Calculated properties

[rev-vdW-DF2//PBE0-D3(BJ)] gas-phase reaction CH3CH(CH3)NCHCH3 → CH3CHCH2 + CH3CHNH (remark: not checked against measurements): ΔH_rxn at 298 K = 91.0 kJ/mol
[optB88-vdW//PBE0-D3(BJ)] gas-phase reaction Al(N(CH3)2)2(CH3O) → Al(N(CH3)2)(CH3N)(CH3O) + CH3 (remark: not checked against measurements): ΔH_rxn at 298 K = 347.3 kJ/mol
[ωB97M-V//ωB97X-D3(BJ)] Si(CH3)4 + SiH2 → CH3SiH2Si(CH3)2CH3 (insertion, gas phase): heat of reaction ΔH at 298 K = -205.2 kJ/mol, ΔG of reaction at 100 °C and 1 bar = -155.9 kJ/mol, ΔG of reaction at 200 °C and 1 bar = -141.9 kJ/mol, ΔG of reaction at 300 °C and 1 bar = -127.9 kJ/mol, ΔG of reaction at 400 °C and 1 bar = -114.0 kJ/mol
[PBE0-D3(BJ)] gas-phase reaction InMe2(OiPr) + H2O → InMe(OH)(OiPr) + CH4 (remark: not checked against measurements): heat of reaction at 298 K (ΔH, negative if exothermic) = -49.7 kJ/mol, molar reaction entropy Δ_rS_m at 298 K and 1 bar = -19 J/(mol K)
[r2SCAN-D4//ωB97X-D3(BJ)] the gas-phase reaction Mo(cyclo[CH2CHCHCHCHCHCH])(CO)2 + Si(NH2)4 → MoH(cyclo[CH2CHCHCHCHCHCH])(NHSi(NH2)3)(CO)2, second reactant: a molecular model of an amino group; surface modeled: silicon nitride (remark: not checked against measurements): heat of reaction ΔH at 298 K = -30.1 kJ/mol
[ωB97M-V//PBE0-D3(BJ)] gas-phase reaction SnH3(NiPr2) → SnH3(NHiPr) + propene (remark: not checked against measurements): heat of reaction at 298 K (ΔH, negative if exothermic) = 63.2 kJ/mol, Δ_rG (298 K, 1 bar) = 6 kJ/mol, Δ_rG (500 K, 1 bar) = -34 kJ/mol, Δ_rG (700 K, 1 bar) = -73 kJ/mol
[ωB97M(2)//PBE0-D3(BJ)] gas-phase reaction Ti(OMe)4 + H2 → TiH(OMe)3 + MeOH (remark: not checked against measurements): heat of reaction at 298 K (ΔH, negative if exothermic) = 136.7 kJ/mol
[ωB97M-V//ωB97X-D3(BJ)] gas-phase abstraction pathway from GeCl4 + CH3 to GeCl3 + CH3Cl: heat of reaction ΔH at 298 K = 25.9 kJ/mol, ΔG of reaction at 100 °C and 1 bar = 16.2 kJ/mol, ΔG of reaction at 200 °C and 1 bar = 14.1 kJ/mol, ΔG of reaction at 300 °C and 1 bar = 12.2 kJ/mol, ΔG of reaction at 400 °C and 1 bar = 10.6 kJ/mol